Calculated properties

crystal	symmetry	method	result
Ni1 O8 P2 Sr1	C2/m	r2SCAN+U	b-axis electron effective mass 1.2 mₑ; m_e* at 3° from [10−1] 3.6 mₑ; m_e* at 7° from [101] 16 mₑ
Cr2 Gd1 Na1 O8	I-4m2	DFT-r2SCAN	in-plane (ab) electron effective mass 1.2 mₑ; m_e*[001] 1.2 mₑ
nine-layer rhombohedral barium ruthenate	-	DFT-r2SCAN	in-plane (ab) electron effective mass 6.3 mₑ; m_e*[001] 6.1 mₑ
Br4 Ga1 In2 K1	P2/m	r2SCAN+rVV10	b-axis electron effective mass 0.24 mₑ; [101]-direction electron mass 0.29 mₑ; [10−1]-direction electron mass 0.88 mₑ
Br2 Cl5 Mg2 Rb3	I4/mmm	r2SCAN+rVV10	in-plane (ab) electron effective mass 0.39 mₑ; m_e*[001] 0.51 mₑ
SrGaF5	C2/c	DFT-r2SCAN	electron effective mass at 5° from the c axis 0.57 mₑ; electron effective mass at 5° from the normal to the bc plane 0.58 mₑ; b-axis electron effective mass 0.61 mₑ
Br4 Ce1 H2 U1	P-6m2	r2SCAN+rVV10	in-plane (ab) electron effective mass 26 mₑ
O6 Pb2 Sb1 Y1	C2/m	DFT-r2SCAN	effective electron mass along a* 0.25 mₑ; b-axis electron effective mass 0.43 mₑ; m_e*[001] 0.66 mₑ